DFT results

When an In atom (bonded to 5 O at 2.14 to 2.20 Å) in InGaZnO₄ quenched into the amorphous state at 270 K ps⁻¹ (no defects, quench #2) is calculated with HSE06 on r2SCAN geometries (remark: such values missed their lab check, which had only other elements; a learned potential made the glass), the quadrupole coupling C_Q of ¹¹⁵In is 314 MHz.
When an F atom (bonded to Xe, and to Al of the surface) of intact adsorbed XeF2 on amorphous Al₂O₃ bearing 7.2 OH groups per square nanometer (coverage = 0.90/nm2) is calculated with r2SCAN ΔSCF on r2SCAN+rVV10 geometries (remark: its lab check passed, but had no case like this; one small patch, and a learned potential made the glass; the surface is metastable, as it has a lower form; at best metastable, as a reacted form is lower; less sure, as electrons probably drifted into a level that the hole pulls down), the core-level F 1s binding energy (from the vacuum level of the adsorbate-free surface, calibrated to one measured line) is 691.05 eV.
We ran HSE06 on a vacancy of Hf next to a vacancy of O in HfSiO4 (I41/amd) (charge -3, spin 1/2, about Cs symmetry, nucleus: Hf with 7 O at 1.97 to 2.28 Å, 3.11 Å from the atom with the most spin) (remark: the isotropic part lacks core polarization) and found that its principal ¹⁷⁷Hf hyperfine value (smallest in size) is 1.21 MHz, its principal ¹⁷⁷Hf hyperfine value (middle in size) is 1.41 MHz and its principal ¹⁷⁷Hf hyperfine value (largest in size) is 8.54 MHz.
When the reaction N-H* + SiH2Cl2 → N-SiH2Cl* + HCl (first ligand exchange) on β-Si3N4(0001) with 6.0 NH2 and 6.0 NH per nm² (1.50 nm² cell) is calculated with r2SCAN+rVV10, the zero-point correction to the adsorption energy before reaction is 0.07 eV and the zero-point correction to the reaction energy (from the separated reactants to the separated products) is -0.12 eV.
When the etch step *Sr + *OH + HBr(g) → *Sr-Br + H2O(g) (HBr turning OH into H2O, with its Br going to Sr; once the site has reacted with 1 HBr) on tetragonal SrTiO₃(001) exposing a bare SrO surface plane (lateral cell area of 1.21 nm²) is calculated with ωB97M-V//r2SCAN+rVV10 (remark: not checked against measurements; a barrierless path may exist; a higher saddle may lie on the way; no saddle was found), the activation barrier (from the start of the path) is 1.05 eV.
We ran HSE06 on r2SCAN geometries on a Zn atom (bonded to 4 O; 3.53 Å from the defect) at an O vacancy (charge 0; the missing O was bonded to 2 In and 2 Zn; nearest metals In at 2.0 Å, Zn at 2.0 Å, Zn at 2.1 Å, In at 2.4 Å and Zn at 3.4 Å) in amorphous indium-zinc oxide (1:2 In:Zn) (remark: such values missed their lab check; a learned potential made the glass; it may ionize in a larger cell; the sign means little, as η is near 1) and found that its quadrupole coupling C_Q of ⁶⁷Zn is 20.1 MHz.
We ran r2SCAN on an O atom (bonded to 1 In, 1 Ga and 2 Zn; to 1 In, 1 Ga and 1 Zn without the defect; 3.40 Å from the defect) at an O vacancy (charge 0; the missing O was bonded to 2 In, 1 Ga and 1 Zn; nearest metals Ga at 1.7 Å, In at 2.1 Å, In at 2.4 Å, Zn at 2.7 Å and Zn at 2.9 Å) in amorphous indium gallium zinc oxide with an atomic ratio of In:Ga:Zn = 2:1:3 (remark: such values missed their lab check; a learned potential made the glass; it may ionize in a larger cell) and found that its quadrupole coupling C_Q of ¹⁷O is 3.06 MHz and its field-gradient asymmetry η is 0.63.
When one H2 molecule in densified amorphous SiO2 is calculated with r2SCAN on r2SCAN+rVV10 geometries (remark: not checked against measurements; the glass is a bond-switching model), the solution energy at the lowest site (from the free gas, negative if bound, median over 5 cells) is 0.01 eV.
We ran r2SCAN on an O atom (bonded to 3 In at 2.07 to 2.11 Å) in amorphous indium-zinc oxide (2:1 In:Zn) (no defects, quench #2) (remark: such values missed their lab check; a learned potential made the glass) and found that its quadrupole coupling C_Q of ¹⁷O is 2.65 MHz and its field-gradient asymmetry η is 0.53.
We ran CCSD(T)//ωB97X-D3(BJ) on the gas-phase dissociative electron attachment e⁻ + SnH(NH2)3 → SnH(NH2)2 + NH2⁻ (remark: not checked against measurements) and found that its thermochemical threshold energy at 0 K is 2.50 eV.
We ran optB88-vdW//rev-vdW-DF2 on CF₂C(O)CHC(CF₃)(O)O/Cu(111) (remark: the same calculation in rev-vdW-DF2 missed its lab check) and found that its formation energy (against H2O(g), CH4(g), HF(g) and H2(g)) is 10.35 eV.
We ran r2SCAN on an O atom (bonded to 2 In and 1 Zn; 3.18 Å from the defect) at an O vacancy holding one H (charge +1; as H on metal; the missing O was bonded to 4 In; nearest metals In at 2.0 Å, In at 2.3 Å, In at 2.4 Å, In at 2.4 Å and In at 3.4 Å) in amorphous indium gallium zinc oxide with an atomic ratio of In:Ga:Zn = 3:1:2 (remark: not checked against measurements; a learned potential made the glass; the structure isn't a minimum in HSE06; includes a lasting rearrangement of the glass; without the cell's charged background, about 0.2 eV higher per unit of positive charge; with the core hole its sign may differ) and found that its initial-state O 1s binding-energy shift (relative to its element's mean in the defect-free film) is 0.28 eV and its initial-state O 1s binding-energy shift (relative to the same atom without the defect) is 0.16 eV.
When ZrO₂ in the polar orthorhombic Pca2_1 structure with La replacing 6.25% and Si replacing 3.12% of the cations, charge-balanced by vacancies on 1.56% of the O sites (fully relaxed, single Zr₂₉La₂SiO₆₃ SQS) is calculated with r2SCAN (remark: not checked against measurements; the polar phase is strongly distorted), the calculated band gap (counting any defect levels) is 4.11 eV.
We ran TASK on r2SCAN geometries on the 3C polytype of SiC (F-43m) in which tin substitutes for 0.926% of the carbon atoms (4.5×10²⁰ dopants per cm³) (periodically doped with neutral impurities, r2SCAN cell parameters from before doping, excluding SOC) (remark: not checked against measurements) and found that its dopant scattering potential for electrons (rms matrix element times cell volume, between states 1.44 Å⁻¹ apart and 0.00 eV from the band edge) is 110 eV Å³.
When self-trapped holes (a peroxide at charge +2) in amorphous In-Ga oxide (In:Ga = 1:2) (on atoms within a few Å of an O site at the top of the valence band, originally bonded to Ga at 1.87 Å, In at 2.02 Å, In at 2.05 Å, Fermi level at the conduction band minimum, against the perfect film) is calculated with DD-PBE0 (remark: a learned potential made the glass; not checked against measurements, and a related check on crystals missed; one site in one model), the formation energy (charge +2) is 3.89 eV.
When orthorhombic neodymium gallium oxide is calculated with LDA, the static dielectric constant (at 0 K) is 19.7.
When an ordered monolayer of the sulfonic acid C4H10O3S (R-SO3H → RSO3* + H*, R = butyl, H* on a surface anion) on clean (1̄11) surface of monoclinic HfO₂ (4.58 molecules/nm², 2 per cell) is calculated with rev-vdW-DF2, the number of gauche bonds in the tails is 0 per cell, the mean number of bonds to the surface is 1.5 per molecule and the mean bond length from the molecule's O to the surface's Hf is 2.18 Å.
When an interstitial hydrogen atom (Hᵢ) in germanium (Ge) (at the measured lattice, charge +1, atom: Ge with 1 H at 1.65 Å and 3 Ge at 2.43 Å, 1.7 Å from the defect) is calculated with r2SCAN ΔSCF (remark: such values missed their lab check; one k-point can split like atoms by about 0.3 eV), the initial-state part of the Ge 2p shift (relative to the perfect crystal) is 0.71 eV.
We ran ωB97X-D3(BJ) on gaseous Sn(OH)⁺ (singlet, cation of: hydroxotin) and found that its harmonic wavenumber (mode 1 of 4 in ascending order) is 89 cm-1, its harmonic wavenumber (mode 2 of 4 in ascending order) is 93 cm-1, its harmonic wavenumber (mode 3 of 4 in ascending order) is 778 cm-1 and its harmonic wavenumber (mode 4 of 4 in ascending order) is 3904 cm-1.
When an O atom (bonded to 1 Ga at 1.88 Å, 1 Zn at 1.91 Å, 1 Cu at 2.09 Å and 1 In at 2.27 Å; bonded to the added Cu; 3.4 Å into the amorphous InGaZnO4 from the interface) at Cu on Ga's site with added H (charge 0; spin moment 1 μB; 1.6 Å into the amorphous InGaZnO4 from the interface) in a stack of a-Al₂O₃ on a-InGaZnO₄ is calculated with PBEsol ΔSCF on HSE06 geometries (remark: atoms' shifts narrowly missed their lab check; one small model of the interface; the mean of any spin-split line), the core-level O 1s binding-energy shift (relative to the same atom without the defect) is -0.53 eV.
When a neutral Ti atom interacting with a neutral Pt atom in vacuum (lowest state found, V(r)/(Z_1Z_2e²/4πε_0r)) is calculated with scalar-relativistic r2SCAN (remark: not checked against measurements), the screening function (0.7 Å apart) is 0.0197, the screening function (0.8 Å apart) is 0.0129 and the screening function (0.9 Å apart) is 0.00856.
When a neutral Si atom interacting with a neutral Ag atom in vacuum (zero of energy at infinitely separated atoms, lowest electronic state obtained) is calculated with scalar-relativistic Hartree-Fock (remark: not checked against measurements), the interaction energy (1.1 Å apart) is 64.41 eV, the interaction energy (1.2 Å apart) is 40.69 eV, the interaction energy (1.3 Å apart) is 26.14 eV, the interaction energy (1.4 Å apart) is 16.98 eV, the interaction energy (1.5 Å apart) is 11.07 eV and the interaction energy (1.6 Å apart) is 7.158 eV.
When a neutral Be atom interacting with a neutral Sr atom in vacuum (zero of energy at infinitely separated atoms, lowest electronic state obtained) is calculated with scalar-relativistic PBE0 (remark: not checked against measurements), the interaction energy (0.35 Å apart) is 960.2 eV, the interaction energy (0.4 Å apart) is 691.4 eV, the interaction energy (0.45 Å apart) is 505.9 eV, the interaction energy (0.5 Å apart) is 377.9 eV, the interaction energy (0.6 Å apart) is 224.9 eV and the interaction energy (0.7 Å apart) is 143.4 eV.
When an isolated pair of neutral Cs and Hf atoms (lowest electronic state found, spin-unrestricted) is calculated with scalar-relativistic r2SCAN (remark: spin-contaminated, so the true ground state's may differ), the net number of unpaired spins (0.5 Å apart) is 1.
We ran r2SCAN + T-matrix and Boltzmann transport on C on B's site in cubic BAs (F-43m) (charge +1, no free-carrier scattering, 1e20 defects/cm³) (remark: this method missed its lab check on dopants that give free carriers) and found that its reduction of the lattice thermal conductivity at 300 K is 53 % and its added thermal resistivity at 300 K is 0.77 m K/kW.
When the gas-phase dissociation BCl2(OEt) → BCl(OEt) + Cl is calculated with ωB97M-V//ωB97X-D3(BJ) (remark: not checked against measurements), the bond dissociation energy at 0 K is 5.24 eV.
We ran r2SCAN on MoSi2 (I4/mmm) (C11b structure, in shear on (110) along [1-11], other stresses relaxed) and found that its strain energy (at 1.4% shear strain) is 1.6 meV/atom, its strain energy (at 3.5% shear strain) is 9.9 meV/atom, its strain energy (at 7% shear strain) is 39.2 meV/atom, its strain energy (at 10.5% shear strain) is 86.5 meV/atom, its strain energy (at 14% shear strain) is 149.6 meV/atom and its strain energy (at 17.5% shear strain) is 225.2 meV/atom.
We ran HSE06 on Zn/Mo co-substituted wurtzite AlN with cation-site fractions of 25% Zn and 8.33% Mo (fully relaxed, single Al₃₂Zn₁₂Mo₄N₄₈ SQS) (remark: the same calculation in r2SCAN+rVV10 missed its lab check) and found that its optical permittivity perpendicular to c is 5.20 and its optical permittivity along c is 5.42.
When an O vacancy in amorphous In-Ga oxide (In:Ga = 2:1) (180-atom sample no. 8, Fermi level at the conduction band minimum, against ½O2) is calculated with DD-PBE0 (remark: a learned potential made the glass; not checked against measurements; the highest saddle's energy is only estimated), the lowest formation energy plus long-range migration barrier (charge +2) is 2.95 eV.
When polar orthorhombic HfO₂ (space group 29) with cation-site Ni at 6.25% and compensating O vacancies on 3.12% of the O sublattice (zero stress, single Hf₃₀Ni₂O₆₂ SQS cell, homogeneous polarization switching with polar and spacer layers interchanged) is calculated with HSE06 on r2SCAN+rVV10 geometries (remark: not checked against measurements; may be too low, as this method's own top may lie elsewhere; another path to the same state is lower), the switching barrier is 70.0 meV per formula unit.
We ran HSE06 on r2SCAN+rVV10 geometries on tetragonal (P42/nmc) ZrO₂:Ga with Ga at a cation-site fraction of 12.5% and compensating V_O at an O-site fraction of 3.12% (Zr₂₈Ga₄O₆₂ SQS supercell, one configuration, matched to the polar phase's (001) plane at 0% biaxial strain, own lowest-energy orientation) (remark: not checked against measurements; the tetragonal cell is distorted, and is tetragonal only on average) and found that its calculated band gap (counting any defect levels) is 5.37 eV.
We ran RPBE on r2SCAN geometries on interstitial ruthenium (Ruᵢ) diffusion in tungsten mononitride (WN) (Pm3̄m, No. 221) (remark: not checked against measurements; a lower path may be missing) and found that its migration barrier (in all three dimensions) is 4.79 eV and its solution energy at the highest saddle (against bulk Ru) is 6.73 eV.